Relaxed structures from a DFT study of interstitial O near the interface of amorphous HfO2 on amorphous Al2O3

They can include metastable forms and reference structures, such as a clean host or a free molecule. Learned potentials proposed many of the starting structures, and made any amorphous part.

A periodic cell (Al52Hf40O159, charge +1, net moment 1 μB), relaxed in r2SCAN:
251
Lattice="11 0 0 0 11 0 0 0 23.3476" pbc="T T T"
Al 7.797 5.747 -0.001
Al 3.347 7.164 0.048
O 0.765 4.525 0.152
Hf 0.064 6.568 0.23
Hf 1.185 9.521 0.368
O 2.423 0.181 0.533
Hf 4.706 2.295 0.463
O 9.681 3.108 0.537
O 3.777 5.457 0.558
O 7.097 7.252 0.644
Hf 8.18 1.859 0.813
Hf 4.527 10.001 0.997
O 10.041 8.223 1.125
Hf 8.075 8.942 1.086
O 1.655 7.621 1.299
O 4.422 7.818 1.37
O 8.581 10.981 1.427
O 7.53 4.983 1.603
O 0.987 1.949 1.673
Hf 5.431 5.812 1.833
O 6.316 9.805 1.822
O 4.436 1.112 2.011
O 5.103 3.746 1.963
O 10.277 5.705 2.049
Hf 0.103 3.778 2.143
O 0.837 9.897 2.353
O 7.094 1.769 2.621
Hf 2.347 0.713 2.733
O 3.412 9.912 2.663
O 1.71 4.386 3.023
Hf 2.992 7.967 3.144
Hf 10.793 8.191 3.067
O 8.494 9.041 3.142
Hf 8.49 5.285 3.365
O 4.027 6.27 3.39
Hf 7.397 10.883 3.356
O 9.58 3.494 3.52
O 6.65 6.497 3.467
Hf 5.311 2.603 3.677
O 1.308 7.072 3.85
O 3.48 1.811 4.1
O 9.525 6.984 4.17
O 7.111 3.965 4.312
O 9.009 0.509 4.425
O 1.285 0.814 4.421
O 4.522 4.212 4.581
Hf 2.628 5.118 4.578
Hf 7.586 7.984 4.723
O 6.41 9.749 4.735
O 10.895 9.059 4.926
Hf 8.441 2.46 4.999
O 3.336 8.464 5.02
O 6.499 1.55 5.136
Hf 10.795 0.015 5.412
Hf 5.823 5.588 5.414
O 1.926 3.501 5.574
O 7.894 6.018 5.559
O 5.897 7.571 5.89
Hf 2.654 1.546 6.039
Hf 10.784 7.17 6.043
O 4.225 0.202 6.055
O 10.348 1.975 6.074
O 10.285 5.106 6.111
Hf 4.742 9.256 6.098
O 1.547 6.032 6.207
O 8.63 8.658 6.23
O 4.036 5.722 6.618
O 4.319 2.707 6.73
O 8.324 3.199 6.841
O 1.456 10.936 6.783
Hf 0.869 4.16 7.142
Hf 5.684 1.25 7.222
O 6.432 4.891 7.221
Hf 8.545 5.157 7.289
O 7.803 0.86 7.425
O 1.1 8.177 7.38
O 9.971 10.616 7.397
Hf 7.977 9.877 7.587
O 5.954 10.162 7.719
O 1.664 2.367 7.816
Hf 2.714 6.942 7.792
O 9.758 6.968 7.787
Hf 9.562 1.761 7.964
Hf 4.735 4.202 8.03
O 3.848 8.669 7.962
Hf 0.708 9.934 8.339
O 2.177 5.032 8.448
O 10.22 3.821 8.452
O 3.912 0.817 8.591
O 5.999 2.611 8.789
O 8.306 5.607 9.294
O 0.071 0.831 9.356
O 8.462 9.303 9.395
O 4.625 5.738 9.476
Hf 4.329 10.107 9.518
O 3.715 3.221 9.559
Hf 2.196 1.676 9.662
O 2.121 10.384 9.742
Hf 9.419 7.336 9.799
O 8.894 2.058 9.853
O 2.555 7.054 9.944
O 0.11 8.565 9.913
O 5.83 8.619 10.051
Hf 9.269 4.051 10.273
O 5.88 0.157 10.453
O 1.435 3.576 10.548
Hf 2.904 4.9 10.473
Hf 5.34 2.253 10.755
O 7.204 3.73 10.78
Hf 4.557 7.327 10.791
O 10.316 5.857 10.92
Hf 7.27 9.742 11.064
Hf 10.156 0.97 11.24
O 3.591 1.294 11.23
O 3.576 9.06 11.267
O 8.32 7.841 11.443
Hf 1.451 9.014 11.391
O 1.143 1.42 11.732
O 4.563 3.964 11.75
O 7.707 4.482 11.749
O 8.269 0.344 11.78
O 10.148 2.999 11.835
O 10.897 10.145 12.066
Al 0.887 3.236 12.179
O 3.369 6.092 12.221
O 5.914 6.616 12.195
O 6.351 2.025 12.639
Al 10.617 6.143 12.629
O 0.921 7.448 12.739
Al 2.669 1.199 12.76
Al 5.059 5.209 12.876
Al 7.41 7.323 12.909
O 6.876 9.134 12.984
O 0.726 4.834 13.059
Al 8.005 1.386 13.27
O 2.039 10.422 13.255
O 2.191 2.905 13.403
O 8.912 6.083 13.392
O 9.841 0.928 13.561
Al 2.395 6.756 13.584
O 4.138 0.659 13.716
Al 0.255 10.74 13.842
O 6.405 4.519 13.987
Al 5.551 1.569 14.149
O 3.385 8.166 14.086
O 8.587 2.899 14.165
Al 8.143 4.589 14.158
Al 3.507 10.015 14.303
O 6.974 0.511 14.534
O 4.421 5.724 14.529
Al 6.778 9.742 14.642
Al 1.511 4.105 14.677
O 6.723 7.293 14.731
O 0.81 1.206 14.944
Al 10.178 2.183 14.883
Al 4.824 7.515 15.011
O 1.934 5.872 15.08
O 5.119 9.462 15.243
O 10.701 9.681 15.163
O 10.796 3.865 15.319
Al 5.348 4.479 15.387
O 5.18 2.684 15.549
O 8.123 9.213 15.669
O 3.044 10.811 15.836
O 8.348 5.206 15.861
Al 8.118 7.372 15.938
O 2.366 3.223 16.012
Al 2.159 1.36 16.058
O 9.911 7.109 16.139
O 9.533 1.267 16.255
Al 10.209 5.218 16.44
Al 9.243 10.456 16.361
Al 0.001 8.496 16.463
O 4.235 7.263 16.666
Al 2.267 6.29 16.826
O 5.825 4.907 17.024
O 1.573 7.959 17.138
Al 4.268 10.292 17.074
Al 5.498 2.301 17.313
Al 7.615 4.706 17.441
O 0.684 5.555 17.361
O 7.214 2.868 17.455
O 7.305 7.136 17.515
O 7.993 0.022 17.645
O 5.341 0.62 17.579
Al 8.511 1.693 17.597
O 10.314 9.734 17.605
O 2.506 1.556 17.763
Al 2.513 3.392 17.806
Al 5.545 7.558 17.817
O 3.157 5.166 17.922
O 9.542 4.416 17.952
O 5.452 9.265 17.985
O 2.902 10.078 18.252
O 4.38 3.149 18.483
Al 4.847 4.961 18.555
Al 6.724 10.335 18.639
Al 2.054 8.662 18.705
O 1.124 3.552 18.938
Al 0.139 5.07 19.04
O 9.163 2.072 19.161
O 7.608 5.166 19.169
O 5.257 6.582 19.218
Al 10.644 10.396 19.226
Al 2.641 0.524 19.292
Al 7.971 7.035 19.307
O 0.809 0.658 19.536
O 9.694 6.935 19.508
O 7.555 8.919 19.469
Al 8.805 3.859 19.634
O 0.625 9.011 19.673
O 1.084 6.275 19.998
O 3.012 7.943 19.975
O 6.672 0.449 20.12
Al 0.933 2.325 20.203
O 2.689 2.011 20.323
O 5.313 4.45 20.329
O 9.419 10.779 20.402
Al 8.25 1.279 20.538
Al 3.925 3.215 20.458
Al 10.968 7.588 20.472
O 10.264 4.246 20.564
O 3.743 10.671 20.575
Al 2.661 6.34 20.819
O 7.798 3.04 20.854
Al 5.721 6.122 21.018
O 7.239 7.051 21.023
O 2.939 4.56 21.151
Al 7.217 8.799 21.192
Al 3.945 8.913 21.171
Al 5.262 0.327 21.284
O 5.038 2.258 21.46
O 5.623 9.403 21.568
Al 6.368 3.506 21.665
O 4.312 6.988 21.742
O 0.46 2.428 21.924
O 0.08 8.115 22.173
Al 9.537 10.648 22.154
O 8.5 1.054 22.31
Al 10.382 3.884 22.372
O 6.408 5.123 22.43
O 8.37 9.333 22.432
O 1.953 6.392 22.488
O 9.454 5.556 22.731
O 3.106 8.96 22.832
Al 2.518 4.578 22.939
O 0.087 10.97 22.887
O 5.192 0.406 23.06
O 2.835 2.814 23.25
Al 1.348 1.564 23.279
O 6.63 2.743 23.307

A periodic cell (Al52Hf40O159, charge +2), relaxed in r2SCAN:
251
Lattice="11 0 0 0 11 0 0 0 23.3476" pbc="T T T"
O 0.768 4.535 0.139
Hf 0.058 6.567 0.24
Hf 1.193 9.536 0.357
O 2.429 0.188 0.505
Hf 4.705 2.294 0.466
O 9.684 3.1 0.54
O 3.848 5.44 0.536
O 7.019 7.223 0.653
Hf 8.174 1.855 0.82
Hf 4.502 10.019 0.999
O 9.912 8.123 1.139
Hf 8.02 8.916 1.087
O 1.474 7.675 1.411
O 4.393 7.811 1.388
O 8.532 10.963 1.425
O 7.538 4.98 1.609
O 0.984 1.942 1.656
Hf 5.459 5.802 1.856
O 6.267 9.789 1.86
O 4.421 1.093 2.003
O 5.112 3.732 1.986
Hf 0.101 3.764 2.132
O 10.282 5.67 2.064
O 0.735 9.96 2.31
O 3.329 9.898 2.633
Hf 2.327 0.721 2.719
O 7.106 1.772 2.662
O 1.738 4.37 2.978
Hf 10.82 8.172 3.01
Hf 2.986 7.947 3.144
O 8.46 9.038 3.145
Hf 8.508 5.279 3.364
O 4.03 6.256 3.384
Hf 7.388 10.86 3.351
O 9.589 3.477 3.522
O 6.667 6.48 3.501
Hf 5.316 2.606 3.695
O 1.323 7.04 3.877
O 3.493 1.789 4.101
O 9.525 6.984 4.155
O 7.125 3.969 4.335
O 8.992 0.496 4.441
O 1.279 0.821 4.419
Hf 2.632 5.117 4.529
O 4.538 4.215 4.606
Hf 7.598 7.974 4.735
O 6.429 9.752 4.782
O 10.922 9.04 4.892
Hf 8.444 2.456 4.985
O 3.356 8.466 5.009
O 6.492 1.567 5.193
Hf 10.789 10.981 5.381
O 1.949 3.476 5.519
Hf 5.85 5.574 5.467
O 7.913 6.018 5.622
O 5.915 7.566 5.915
Hf 2.65 1.521 6.022
Hf 10.753 7.161 6.021
O 4.233 0.199 6.071
O 10.337 1.959 6.07
O 10.285 5.102 6.107
Hf 4.755 9.243 6.1
O 1.555 6.022 6.189
O 8.677 8.66 6.22
O 4.061 5.737 6.651
O 4.308 2.705 6.768
O 8.323 3.179 6.847
O 1.449 10.917 6.774
Hf 0.915 4.155 7.064
Hf 5.684 1.246 7.208
O 6.425 4.88 7.297
Hf 8.559 5.121 7.34
O 1.07 8.162 7.373
O 9.958 10.624 7.375
O 7.786 0.865 7.536
Hf 7.969 9.87 7.57
O 5.947 10.158 7.723
O 1.663 2.345 7.793
Hf 2.699 6.945 7.769
O 9.729 6.963 7.798
Hf 9.567 1.76 7.942
O 3.842 8.655 7.963
Hf 4.677 4.217 8.064
O 10.315 3.793 8.346
Hf 0.676 9.916 8.318
O 2.233 4.999 8.407
O 3.909 0.818 8.605
O 5.937 2.614 8.852
O 0.026 0.823 9.368
O 8.511 5.482 9.4
O 8.447 9.292 9.375
O 4.608 5.692 9.546
Hf 4.325 10.091 9.515
Hf 2.182 1.604 9.616
O 3.597 3.201 9.618
O 2.102 10.386 9.707
Hf 9.425 7.372 9.804
O 9.013 2.232 9.885
O 2.532 7.025 9.915
O 0.1 8.592 9.924
O 5.825 8.613 10.057
Hf 9.829 4.151 10.252
O 5.866 0.145 10.455
O 1.136 3.795 10.534
Hf 2.824 4.921 10.478
O 6.763 3.91 10.643
Hf 5.263 2.202 10.795
Hf 4.546 7.316 10.787
O 10.447 6.018 10.976
Hf 7.264 9.749 11.06
O 3.557 1.203 11.227
O 7.846 3.595 11.191
O 3.549 9.053 11.239
Hf 10.156 1.012 11.286
O 8.312 7.85 11.441
Hf 1.441 9.038 11.407
O 8.257 0.385 11.738
O 1.175 1.497 11.672
O 4.442 3.932 11.809
O 10.161 3.012 11.987
O 10.902 10.193 12.065
Al 0.9 3.27 12.232
O 3.357 6.126 12.214
O 5.926 6.586 12.152
O 6.301 2.019 12.633
Al 10.653 6.21 12.702
Al 2.655 1.198 12.766
O 0.933 7.518 12.804
Al 5.035 5.211 12.853
Al 7.393 7.316 12.896
O 6.864 9.137 12.972
O 0.776 4.896 13.095
O 2.03 10.43 13.248
Al 7.979 1.412 13.251
O 8.912 6.036 13.332
O 2.199 2.92 13.41
O 9.817 0.914 13.57
Al 2.403 6.77 13.604
O 4.115 0.669 13.736
O 6.46 4.535 13.882
Al 0.244 10.742 13.862
O 3.403 8.174 14.084
Al 5.536 1.564 14.157
O 8.563 2.889 14.195
Al 8.185 4.59 14.182
Al 3.503 10.018 14.314
O 6.968 0.517 14.514
O 4.463 5.727 14.513
Al 6.78 9.754 14.633
Al 1.525 4.127 14.708
O 6.742 7.292 14.714
O 0.812 1.218 14.919
Al 10.168 2.187 14.879
Al 4.837 7.525 15.014
O 1.97 5.885 15.107
O 5.126 9.469 15.24
O 10.706 9.684 15.177
O 10.79 3.882 15.308
Al 5.429 4.495 15.339
O 5.216 2.714 15.523
O 8.126 9.225 15.661
O 3.024 10.8 15.845
O 8.349 5.22 15.861
Al 8.124 7.391 15.938
O 2.361 3.219 16.021
Al 2.146 1.357 16.066
O 9.919 7.114 16.116
O 9.555 1.272 16.265
Al 9.246 10.462 16.369
Al 10.216 5.226 16.452
Al 0.007 8.5 16.477
O 4.249 7.268 16.665
Al 2.279 6.305 16.849
O 5.842 4.913 17.001
Al 4.261 10.305 17.083
O 1.58 7.971 17.153
Al 5.507 2.319 17.296
Al 7.624 4.713 17.449
O 0.682 5.578 17.377
O 5.34 0.636 17.545
O 7.224 2.877 17.458
O 7.316 7.149 17.51
O 7.995 0.033 17.639
Al 8.522 1.703 17.6
O 10.311 9.732 17.616
O 2.49 1.556 17.768
Al 2.516 3.393 17.815
Al 5.556 7.573 17.817
O 9.536 4.42 17.949
O 3.154 5.176 17.938
O 5.45 9.28 17.992
O 2.906 10.088 18.27
O 4.379 3.153 18.458
Al 4.85 4.963 18.534
Al 6.732 10.343 18.636
Al 2.053 8.676 18.721
O 1.118 3.568 18.937
Al 0.136 5.09 19.058
O 9.176 2.071 19.166
O 7.612 5.175 19.177
O 5.273 6.58 19.203
Al 10.639 10.402 19.238
Al 2.632 0.537 19.302
Al 7.989 7.046 19.301
O 0.802 0.665 19.547
O 9.713 6.932 19.499
O 7.568 8.928 19.457
Al 8.805 3.857 19.637
O 0.624 9.019 19.691
O 1.079 6.275 20.048
O 3.011 7.948 19.987
O 6.671 0.459 20.112
Al 0.92 2.339 20.197
O 2.683 2.034 20.317
O 5.311 4.443 20.309
O 9.411 10.773 20.415
Al 8.254 1.277 20.54
Al 3.921 3.231 20.465
Al 10.966 7.598 20.491
O 10.259 4.25 20.565
O 3.733 10.691 20.59
O 7.798 3.031 20.849
Al 2.665 6.347 20.838
Al 5.76 6.108 20.98
O 7.259 7.063 21.014
O 2.942 4.576 21.172
Al 7.219 8.809 21.178
Al 3.949 8.937 21.158
Al 5.266 0.337 21.284
O 5.03 2.264 21.47
O 5.626 9.416 21.545
Al 6.371 3.497 21.663
O 4.36 6.987 21.71
O 0.454 2.432 21.921
O 0.082 8.124 22.198
Al 9.521 10.642 22.169
O 8.491 1.053 22.318
Al 10.378 3.888 22.372
O 6.437 5.114 22.395
O 8.351 9.328 22.443
O 2.005 6.432 22.548
O 9.448 5.552 22.74
O 3.133 8.943 22.842
O 0.08 10.967 22.882
Al 2.531 4.587 22.957
O 5.206 0.406 23.064
Al 1.348 1.569 23.262
O 6.629 2.747 23.319
O 2.836 2.821 23.259
Al 7.792 5.746 23.344
Al 3.493 7.142 23.326

A periodic cell (Al52Hf40O159, charge +2), relaxed in r2SCAN:
251
Lattice="11 0 0 0 11 0 0 0 23.3476" pbc="T T T"
O 0.768 4.532 0.148
Hf 0.056 6.564 0.25
Hf 1.195 9.536 0.355
O 2.428 0.187 0.5
Hf 4.7 2.285 0.464
O 9.679 3.102 0.542
O 3.847 5.434 0.539
O 7.013 7.229 0.639
Hf 8.169 1.856 0.812
Hf 4.499 10.014 1.006
O 9.901 8.113 1.147
Hf 8.017 8.919 1.084
O 1.458 7.681 1.44
O 4.389 7.792 1.402
O 8.527 10.964 1.416
O 7.532 4.986 1.598
O 0.984 1.942 1.652
Hf 5.468 5.8 1.845
O 6.263 9.781 1.868
O 4.41 1.087 2.011
O 5.105 3.729 1.987
Hf 0.097 3.758 2.144
O 10.276 5.657 2.064
O 0.718 9.985 2.3
O 7.087 1.766 2.637
O 3.307 9.88 2.625
Hf 2.305 0.708 2.718
O 1.72 4.367 3.015
Hf 10.824 8.193 3.009
O 8.473 9.055 3.142
Hf 2.998 7.927 3.159
Hf 7.391 10.87 3.35
Hf 8.512 5.287 3.356
O 4.058 6.238 3.431
O 9.574 3.478 3.522
O 6.671 6.506 3.468
Hf 5.302 2.583 3.68
O 1.324 7.045 3.915
O 3.473 1.777 4.106
O 9.542 6.996 4.146
O 7.1 3.971 4.307
O 8.994 0.515 4.433
O 1.255 0.842 4.415
O 4.501 4.177 4.614
Hf 2.608 5.109 4.578
Hf 7.613 7.987 4.724
O 6.443 9.763 4.787
O 10.927 9.057 4.892
Hf 8.428 2.465 4.99
O 3.37 8.48 5.004
O 6.483 1.565 5.161
Hf 5.827 5.59 5.393
Hf 10.78 10.995 5.389
O 7.911 6.014 5.549
O 1.913 3.49 5.578
O 5.925 7.569 5.898
Hf 2.634 1.532 6.028
Hf 10.803 7.169 6.008
O 4.222 0.198 6.072
O 10.335 1.979 6.075
O 10.294 5.091 6.099
Hf 4.768 9.246 6.106
O 1.548 6.015 6.238
O 8.678 8.645 6.23
O 4.049 5.751 6.607
O 4.311 2.712 6.734
O 8.325 3.201 6.846
O 1.448 10.934 6.764
Hf 5.695 1.248 7.201
Hf 0.879 4.158 7.152
O 6.426 4.888 7.203
Hf 8.554 5.166 7.276
O 7.804 0.861 7.433
O 1.109 8.188 7.364
O 9.972 10.624 7.386
Hf 7.983 9.871 7.567
O 5.96 10.166 7.723
O 1.667 2.352 7.819
Hf 2.715 6.95 7.792
O 9.791 6.946 7.78
Hf 9.569 1.756 7.95
Hf 4.71 4.239 8.019
O 3.859 8.665 7.964
Hf 0.708 9.935 8.328
O 2.27 4.993 8.423
O 10.233 3.815 8.459
O 3.958 0.84 8.597
O 5.99 2.631 8.781
O 8.303 5.609 9.284
O 0.049 0.843 9.364
O 8.465 9.296 9.373
O 4.669 5.729 9.499
Hf 4.341 10.104 9.516
O 3.733 3.211 9.566
Hf 2.194 1.685 9.673
O 2.124 10.411 9.717
O 8.877 2.06 9.849
Hf 9.429 7.343 9.781
O 2.57 7.021 9.923
O 0.122 8.571 9.909
O 5.835 8.623 10.055
Hf 9.282 4.074 10.264
O 5.885 0.155 10.456
O 1.441 3.585 10.543
Hf 2.93 4.89 10.479
Hf 5.336 2.237 10.766
O 7.247 3.63 10.756
Hf 4.567 7.324 10.792
O 10.32 5.861 10.909
Hf 7.284 9.739 11.06
O 3.588 1.283 11.234
O 3.563 9.057 11.24
Hf 10.152 0.975 11.256
O 8.337 7.846 11.435
Hf 1.446 9.029 11.402
O 1.142 1.431 11.73
O 4.591 3.96 11.749
O 7.626 4.504 11.673
O 8.266 0.352 11.778
O 10.145 3.017 11.824
O 10.893 10.155 12.068
Al 0.887 3.251 12.178
O 3.384 6.089 12.217
O 5.932 6.617 12.187
O 6.342 2.018 12.647
Al 10.62 6.15 12.621
O 0.928 7.454 12.725
Al 2.663 1.205 12.771
Al 5.084 5.208 12.877
Al 7.427 7.325 12.906
O 6.891 9.136 12.976
O 0.733 4.847 13.055
Al 8.002 1.385 13.278
O 2.038 10.421 13.251
O 2.196 2.918 13.396
O 8.914 6.074 13.373
O 9.845 0.936 13.557
Al 2.4 6.753 13.579
O 4.131 0.666 13.725
Al 0.255 10.745 13.852
O 6.424 4.519 13.983
O 3.388 8.165 14.073
Al 5.549 1.565 14.164
O 8.591 2.901 14.16
Al 8.16 4.594 14.173
Al 3.509 10.012 14.307
O 6.975 0.508 14.536
O 4.436 5.722 14.521
Al 6.782 9.737 14.639
Al 1.515 4.112 14.681
O 6.735 7.299 14.723
O 0.818 1.213 14.933
Al 10.182 2.19 14.885
Al 4.829 7.517 15.005
O 1.94 5.877 15.081
O 5.12 9.459 15.228
O 10.703 9.687 15.168
O 10.797 3.874 15.317
Al 5.36 4.479 15.386
O 5.188 2.686 15.552
O 8.126 9.217 15.672
O 3.042 10.809 15.841
O 8.353 5.213 15.865
Al 8.125 7.378 15.938
O 2.365 3.224 16.013
Al 2.158 1.362 16.063
O 9.917 7.114 16.133
O 9.539 1.273 16.254
Al 10.213 5.226 16.449
Al 9.242 10.46 16.369
Al 0.003 8.502 16.469
O 4.238 7.263 16.658
Al 2.268 6.3 16.829
O 5.827 4.91 17.023
O 1.577 7.969 17.146
Al 4.26 10.298 17.088
Al 5.501 2.305 17.321
O 0.681 5.574 17.376
O 7.217 2.876 17.465
Al 7.616 4.72 17.45
O 7.313 7.131 17.512
O 7.994 0.033 17.643
O 5.342 0.621 17.581
Al 8.518 1.703 17.599
O 10.314 9.736 17.611
O 2.49 1.558 17.768
Al 2.506 3.396 17.809
Al 5.55 7.557 17.809
O 3.15 5.172 17.924
O 9.536 4.425 17.957
O 5.449 9.265 17.981
O 2.899 10.085 18.268
O 4.367 3.148 18.474
Al 4.837 4.96 18.547
Al 6.72 10.344 18.63
Al 2.047 8.669 18.717
O 1.116 3.568 18.94
Al 0.129 5.089 19.056
O 9.176 2.069 19.164
O 7.607 5.174 19.184
O 5.261 6.579 19.206
Al 10.635 10.399 19.235
Al 2.626 0.535 19.301
Al 7.986 7.045 19.302
O 0.796 0.663 19.543
O 9.708 6.934 19.509
O 7.56 8.926 19.453
Al 8.8 3.856 19.636
O 0.62 9.015 19.69
O 3.002 7.946 19.992
O 6.668 0.451 20.118
O 1.072 6.272 20.056
Al 0.911 2.337 20.197
O 2.672 2.025 20.327
O 5.301 4.441 20.317
O 9.408 10.769 20.413
Al 8.25 1.273 20.535
Al 3.909 3.224 20.468
Al 10.962 7.598 20.498
O 10.255 4.244 20.569
O 3.729 10.685 20.59
O 7.787 3.026 20.843
Al 2.656 6.346 20.843
Al 5.758 6.108 20.978
O 7.256 7.064 21.016
O 2.933 4.574 21.175
Al 7.217 8.811 21.174
Al 3.947 8.933 21.159
Al 5.261 0.332 21.286
O 5.022 2.258 21.471
O 5.622 9.412 21.549
Al 6.363 3.496 21.658
O 4.357 6.984 21.711
O 0.451 2.432 21.923
O 0.087 8.125 22.207
Al 9.521 10.643 22.167
O 8.492 1.055 22.313
Al 10.378 3.886 22.375
O 6.435 5.114 22.392
O 8.35 9.328 22.441
O 2.004 6.434 22.56
O 9.451 5.556 22.739
O 3.138 8.937 22.852
O 0.082 10.964 22.877
Al 2.528 4.584 22.961
O 5.202 0.399 23.068
Al 1.348 1.568 23.258
O 6.62 2.747 23.315
O 2.835 2.819 23.259
Al 7.79 5.754 23.332
Al 3.5 7.136 23.326
